HfO2(-111) (monoclinic, hydroxylated, 2.3 terminal OH nm⁻² + 2.3 bridging OH nm⁻²), surface O atom (bonded to Hf, and to V of the adsorbate; accepting an H bond from O; level with the adsorbate-free surface's top heavy atom) beside the adsorbed product of the step O-H* + VO(OiPr)3 → O-VO(OiPr)2* + iPrOH, θ = 0.76 nm⁻² by r2SCAN+rVV10 (remark: the product may have lower forms) → length of the O–Hf bond 2.12 Å, O(surface)-V(adsorbate) bond distance 1.72 Å, d(H···A) of the H-bond accepted from O 2.06 Å